Simulation summary

Task: estimate the r2SCAN result for cubic CdPr3C in Pm-3m.
Answer: net magnetic moment μ 1.5 Bohr magnetons per atom

Q: What does vdW-DF-cx give for tetragonal VGaS2Se2 in P-4m2 (under biaxial strain of -4.5% in the (001) plane)?
A: The net magnetic moment μ is 0.2 Bohr magnetons per atom.

Q: What does PBE give for MnTe in Cmcm (-2.4% uniaxial strain along [010])?
A: The net magnetic moment μ is 0.0 Bohr magnetons per atom.

Task: estimate the PBEsol result for tetragonal Pd3Pt3CoMn in P-4m2 (-3.6% [001] uniaxial strain).
Answer: net magnetic moment μ 0.9 Bohr magnetons per atom

Task: estimate the PBE result for hexagonal WVS4 in P-6m2.
Answer: net magnetic moment μ 0.1 Bohr magnetons per atom

Task: estimate the vdW-DF-cx result for cubic HgMnRb2F6 in Fm-3m.
Answer: net magnetic moment μ 0.5 Bohr magnetons per atom

Task: estimate the rSCAN result for CrFePtPd in Pmm2.
Answer: net magnetic moment μ 0.0 Bohr magnetons per atom

Task: estimate the rSCAN result for rutile cobalt fluoride (under biaxial strain of -4.5% in the (001) plane).
Answer: net magnetic moment μ 0.0 Bohr magnetons per atom

Task: estimate the PBE+U result for triclinic CoRb2CsF6 in P-1.
Answer: net magnetic moment μ 0.4 Bohr magnetons per atom

Q: What does PBEsol give for cubic Mn2PtFe in F-43m?
A: The net magnetic moment μ is 1.9 Bohr magnetons per atom.

Q: What does PBE+U give for alpha-manganese(II) selenide in Fm-3m (remark: not the ground state)?
A: The net magnetic moment μ is 2.5 Bohr magnetons per atom.

Task: estimate the BLYP result for tetragonal Pd5CoFe2 in P4/mmm (under biaxial strain of +1.5% in the (100) plane).
Answer: net magnetic moment μ 1.2 Bohr magnetons per atom

Task: estimate the r2SCAN result for rhombohedral MoCr4N5 in R-3m.
Answer: net magnetic moment μ 1.2 Bohr magnetons per atom

Task: estimate the PBEsol result for orthorhombic VNbTi2Se8 in Pmmm.
Answer: net magnetic moment μ 0.1 Bohr magnetons per atom

Task: estimate the r2SCAN result for Fe4STe3 in P4mm.
Answer: net magnetic moment μ 1.1 Bohr magnetons per atom

Task: estimate the LDA result for tetragonal chromium mononitride in I4/mmm (under biaxial strain of -2.4% in the (001) plane).
Answer: net magnetic moment μ 0.0 Bohr magnetons per atom